{"formula": "VMo5ZrN7", "sg": "R3m", "xc": "GGA-PBEsol", "average DOS within approximately ±0.4 eV of the Fermi level [states/eV per atom]": 0.622, "spin polarization near EF [%]": 1.43, "max. atomic spin moment ms [μ_B]": 0.235}
{"formula": "WAs", "sg": "Cmcm, orthorhombic", "xc": "DFT-LDA", "average DOS within approximately ±0.4 eV of the Fermi level [states/eV per atom]": 0.571}
{"formula": "GaVS4", "sg": "Pnc2, orthorhombic", "xc": "GGA-PBEsol", "lowest optical-branch frequency at the BZ center (negative for an imaginary mode) [cm^-1]": 74.68}
{"formula": "CdSbO2F", "sg": "P21/m, monoclinic", "case": "+2% [010] uniaxial strain, lateral dimensions fixed", "xc": "r²SCAN+D3(BJ)", "hole conductivity effective mass (directional harmonic mean) [m_e]": 0.918, "strain energy per atom [meV per atom]": 2.842, "uniaxial stress σ (positive in tension) [GPa]": 3.262}
{"formula": "K3TaSeTe3", "sg": "Cmc21, orthorhombic", "case": "Cm ordering, 39% unlike pairs", "xc": "PBE0", "remark": "doubtful: it includes the strain energy of another functional's geometry", "energy per atom referenced to the R3m atomic arrangement [meV per atom]": 2.090}
{"formula": "Mo2As2P", "sg": "Cm, monoclinic", "xc": "MACE-MPA-0 (machine-learned potential)", "mean atomic volume [A^3/atom]": 16.7}
{"formula": "Pt3Ni2CuAl6", "sg": "Cmmm, orthorhombic", "case": "-2.25% isotropic strain within the (001) plane", "xc": "DFT-LDA", "average DOS within approximately ±0.4 eV of the Fermi level [states/eV per atom]": 0.364}
{"formula": "Mg2SO4", "sg": "P2/c, monoclinic", "xc": "MACE-MPA-0+D3(BJ) (machine-learned potential)", "lowest optical-branch frequency at the BZ center (negative for an imaginary mode) [cm^-1]": 97.59}